Simulation summary

Q: What does ωB97M-V/C-PCM//B3LYP-D4 give for aqueous HF-assisted peracetic acid oxidation of the Si-Si bond of SiH(SiH3)(OH)-SiH3, a cluster model for silicon (3 extra explicit H2O, preassociated etchant at 1 mol/L, multistep oxidation) (remark: this method missed its lab check; the change with temperature is unreliable)?
A: The log10(k_Eyring/s⁻¹) per bond at 80 °C with 1 mol/L pre-associated etchant is -1.6.

Q: What does DFT (r2SCAN) give for antimony diffusion via vacancies in IrAl [No. 221] (on the Ir sublattice, in a pair with one Ir vacancy)?
A: The Bader charge of Sb in the lowest-energy configuration is -0.52 e, the m_Sb, lowest-energy state is 0 μ_B, the relaxation volume in the lowest-energy state is 6.1 Å^3, the nearest antimony-aluminum separation in the lowest-energy state is 2.67 Å and the nearest antimony-iridium separation in the lowest-energy state is 2.83 Å.

Task: estimate the hybrid DFT (HSE06) result for N substituting for O near the SiO2/Al0.25Ga0.75N interfaces on both polar faces (d = 1.1 Å into a-SiO2 from the metal-polar (0001) Al0.25Ga0.75N interface (#1), site coordinated by 1 Al and 1 Si) (remark: one site in one model; this method missed its lab check; includes rebonding).
Answer: vertical CTL from q = 0 to q = +1 with respect to the Al0.25Ga0.75N VBM -0.04 eV, E(q = +1, geometry of q = 0) − E(q = +1, relaxed geometry) 1.71 eV and total mass-weighted displacement, +1/0 9.2 amu^½ Å

Q: What does PBEsol on HSE06 geometries give for cobalt at an interstitial site in α-Al2O3 [No. 167] (+1 charge state, S = 1, near-S6 symmetry)?
A: The combined contribution of all aluminum atoms to the net spin magnetisation is -0.02 electrons, the combined contribution of all cobalt atoms to the net spin magnetisation is 1.75 electrons and the combined contribution of all oxygen atoms to the net spin magnetisation is 0.27 electrons.

Task: estimate the LAK on r²SCAN geometries result for a Ga atom (bonded to 4 O at 1.83 to 1.88 Å) (the higher in coupling of 2 such) in amorphous indium gallium oxide with an atomic In:Ga ratio of 1:2 (quenched structure 3, no defects) (remark: such values missed their lab check; a learned potential made the glass).
Answer: ⁷¹Ga NMR quadrupolar coupling parameter C_Q 6.7 MHz

Task: estimate the r²SCAN+rVV10//rev-vdW-DF2 result for SiH3 adsorbed on an IrSi(011) slab (axes b < a < c), Si-terminated and precovered with 7.6 Si per nm² (lateral cell area: 1.57 nm²) (remark: the same calculation in rev-vdW-DF2 missed its lab check on clean surfaces).
Answer: reaction energy of formation from gaseous SiH4 and gaseous H2 -0.83 eV

Task: estimate the PBEsol on rescaled r²SCAN geometries result for an unsupported 1.18-nm-thick nanosheet with (111) faces, made of Mo [No. 229] (thickness: 13 atomic layers, top-side adsorbate: ordered Cl at 5.8 atoms/nm², temperature: 300 K, transport direction: [1-21]) (remark: not checked against measurements).
Answer: ballistic electrical conductance per unit transverse length 6.80 G₀/nm, conductance per unit cross-section in the ballistic limit 0.448 ×10¹⁵ S/m², Sharvin conductance per unit area relative to the bulk value 0.351, (σ/τ)/(σ/τ)_bulk at equal constant τ 0.117 and ballistic conductance normalized to the clean-film value in the same crystallographic direction 0.885

Q: What does LAK on r²SCAN geometries give for an In atom (bonded to 6 O at 2.10 to 2.29 Å) in amorphous indium gallium oxide with an atomic In:Ga ratio of 2:1 (quenched structure 8, no defects) (remark: such values missed their lab check, which had only other elements; a learned potential made the glass)?
A: The ¹¹⁵In NQCC (C_Q) is 167 MHz.

Q: What does HSE06 ΔSCF on r²SCAN+rVV10 geometries give for a C atom (bonded to 3 H and In; C-In 2.19 Å) of intact adsorbed InMe3 on amorphous HfO2 with 6.7 F per nm² (coverage 0.84 per nm²) (remark: not checked against measurements; one small patch, and a learned potential made the glass; the surface is metastable, as it has a lower form)?
A: The shift in carbon 1s binding energy from that of carbon bonded to 3 H and In in trimethylindium vapour is -0.16 eV.

Task: estimate the RPBE//rev-vdW-DF2 result for the reaction Ni(acac)2* → Ni(CH3C(O)CC(CH3)O)(acac)* + H* on Al/Ni-terminated NiAl(110) precovered with 11.0 H per nm² (1.64 nm² cell, acac: acetylacetonate).
Answer: transition-state energy referenced to the vapor-phase reactant 3.22 eV and transition-state destabilization relative to the clean surface, both energies referenced to the gas (positive = less stable) 0.80 eV

Task: estimate the rev-vdW-DF2 on r²SCAN+rVV10 geometries result for the reaction Si-H + HBr → Si-Br + H2 of one molecule with one Si-H bond in amorphous hydrogenated silicon carbonitride (a-SiCN:H) containing 21 at.% hydrogen (Si46N32C26H28 model) (for a representative 1.49 Å bond between the Si under attack (bound to 1 H, 1 N, 2 C) and the leaving-group H (bound to 1 Si)) (remark: the same calculation in r2SCAN+rVV10 missed its lab check on reaction energies; the glass is a bond-switching model; this glass's gap and easiest reactions may be those of defects).
Answer: E_products − E_reactants (free molecule and empty glass as reactants, byproduct removed to the gas phase) -0.59 eV

Task: estimate the DD-PBE0 on HSE06 geometries result for manganese at an interstitial site complexed with a substitutional gallium impurity in diamond cubic Si (charge 0, spin 2, about Cs symmetry, nucleus: Si with 3 Si at 2.35 to 2.39 Å, 1 Ga at 2.47 Å and 1 Mn at 2.70 Å, 2.7 Å from the atom with the most spin, mean of 2 alike).
Answer: spin density integrated over the atom's Voronoi cell 0.046 electrons

Task: estimate the DD-PBE0 on HSE06 geometries result for a gallium vacancy complexed with tellurium at the arsenic position in zinc-blende GaAs [No. 216] (charge -1, spin 1/2, about Cs symmetry, nucleus: Te with 3 Ga at 2.63 to 2.65 Å, part of the defect, 3.71 Å from the atom with the most spin) (remark: sensitive to the k-mesh).
Answer: spin density integrated over the atom's Voronoi cell 0.009 electrons

Q: What does hybrid DFT (HSE06) give for O_i near the a-HfO2/a-InGaZnO4 interface (0.7 Å into amorphous InGaZnO4 from interface 2, bonded to 1 Hf + 1 In + 1 O at charge +1 and to 2 Hf + 1 In at charge -2) (remark: one site in one model; one charge is only metastable; the glass itself may hold the carrier; this method missed its lab check)?
A: The E(0/-1) − EV, with EV of amorphous InGaZnO4 is 2.94 eV, the E_CBM(a-InGaZnO4) − ε(0/-1) is -0.31 eV, the E(0/-1) − EV, with EV of amorphous HfO2 is 2.40 eV and the E_CBM(a-HfO2) − ε(0/-1) is 3.15 eV.

Q: What does DFT (r2SCAN) give for an O atom (bonded to 1 In and 2 Ga; 2.86 Å from the defect) at an O vacancy holding two H (charge 0; as two H on metals; the missing O was bonded to 2 Ga and 1 Zn; nearest metals Zn at 1.7 Å, Ga at 1.9 Å, Ga at 2.1 Å, Ga at 3.1 Å and Zn at 3.3 Å) in amorphous mixed oxide of indium, gallium and zinc in the atomic proportions 1:2:1 (remark: not checked against measurements; a learned potential made the glass; with the core hole its sign may differ)?
A: The initial-state ΔBE(O 1s) vs. the O mean in the defect-free film is 0.26 eV and the initial-state ΔBE(O 1s) vs. the same atom without the defect is 0.27 eV.

Q: What does DFT (r2SCAN) give for the Pt-O pair (Pt on Ni's site and O off-centre on a vacant Ni site) in NiSi [Pnma] (MnP type structure, 96-site supercell) (remark: not checked against measurements; may include binding to the vacancy beside O; the interaction reaches far, so further shells and periodic images may matter)?
A: The E_bind for the most energetically favourable geometry found (positive if bound) is 0.152 eV.

Q: What does rev-vdW-DF2//r²SCAN+rVV10 give for the etch step *PH2 + *PH → *P + PH3(g) (PH3 forming from PH2 and a neighbouring PH; once the site has reacted with 3 HF) on bare (110) surface of GaP (1.25 nm² slab model) (remark: not checked against measurements; a better way to the gas may need less; the initial surface may have a lower form)?
A: The overall Ea (max. rise from any state to a later one, incl. desorption) is 1.64 eV.

Q: What does ωB97X-D3(BJ) give for the gas-phase protolysis InCp + HCl → InCl + CpH?
A: The newly formed H–C bond distance in product 2 is 1.11 Å and the BO_Mayer(H–C) of the new bond in product 2 is 0.92.

Q: What does optB88-vdW//rev-vdW-DF2 give for the reaction TiF4* + SiCl3* → TiF3* + SiCl3F* on Si/Ti-terminated C54-TiSi2(131) (axes a < b < c) (remark: the same calculation in rev-vdW-DF2 missed its lab check; further bonds break past the saddle)?
A: The energy barrier measured from the isolated adsorbed reactants is 1.35 eV.

Q: What does G0W0@ωB97X-D3(BJ)//ωB97X-D3(BJ) give for gaseous CoBr(CO)2 (name: bromodicarbonylcobalt) (remark: not checked against measurements)?
A: The EB of occupied level 1 (numbered from the HOMO, degenerate levels grouped) is 9.0 eV, the EB of occupied level 2 (numbered from the HOMO, degenerate levels grouped) is 9.0 eV, the EB of occupied level 3 (numbered from the HOMO, degenerate levels grouped) is 9.4 eV, the EB of occupied level 4 (numbered from the HOMO, degenerate levels grouped) is 9.5 eV, the EB of occupied level 5 (numbered from the HOMO, degenerate levels grouped) is 9.8 eV and the EB of occupied level 6 (numbered from the HOMO, degenerate levels grouped) is 9.9 eV.

Q: What does DFT (r2SCAN) give for migration of the lithium interstitial in zircon (ZrSiO4) (path: the lowest for long-range travel along one line, charge +1) (remark: not checked against measurements)?
A: The lowest principal value of the elastic dipole difference, saddle point minus orientation-averaged ground state (positive = expansive) is -2.2 eV, the ΔP2 (ΔP1 ≤ ΔP2 ≤ ΔP3), principal values of the saddle-point elastic dipole minus the orientation-averaged ground-state dipole, positive = expansive is -1.1 eV and the largest principal value of the saddle-point elastic dipole tensor relative to the orientationally averaged ground-state dipole tensor (positive for lattice expansion) is 1.3 eV.

Q: What does LAK on r²SCAN geometries give for an O atom (bonded to 2 Ga and 1 Zn at 1.86 to 2.01 Å) in amorphous gallium zinc oxide with an atomic Ga:Zn ratio of 2:1 (quenched structure 7, no defects) (remark: such values missed their lab check; a learned potential made the glass)?
A: The ¹⁷O quadrupole coupling C_Q (eQV_zz/h) is 4.36 MHz.

Q: What does DFT (r2SCAN) give for the oxygen self-interstitial complexed with zirconium at the yttrium position in cubic Y2O3 [No. 206] (charge -1, C1 symmetry, local vibrational mode: the highest of 3, mainly a stretch of Zr-O)?
A: The fractional contribution of the defect's oxygen atom to the kinetic energy of the mode is 0.36, the fractional contribution to the kinetic energy of the mode from one oxygen atom located 2.53 Å from the defect oxygen is 0.24, the fractional contribution to the kinetic energy of the mode from one oxygen atom located 2.58 Å from the defect oxygen is 0.16, the fractional contribution to the kinetic energy of the mode from one oxygen atom located 2.50 Å from the defect oxygen is 0.05, the fractional contribution to the kinetic energy of the mode from one oxygen atom located 2.64 Å from the defect oxygen is 0.02 and the angular deviation from ⟨111⟩ of the motion of the oxygen atom in the defect is 10 deg.

Task: estimate the r²SCAN+rVV10 result for the reaction Si-O + HCl → Si-Cl + H-O of one molecule with one Si-O bond in amorphous MgSiO3 (at one 1.62 Å bond picked for a low product, with the attacked Si bonded to 4 O, and the leaving O to 1 Si and 2 Mg at angles of 93° and 145° to the bond) (remark: a learned potential made the glass; other bonds change too; the molecule splits at another bond first).
Answer: change in zero-point energy on reaction (from the free molecule and the empty glass) 0.17 eV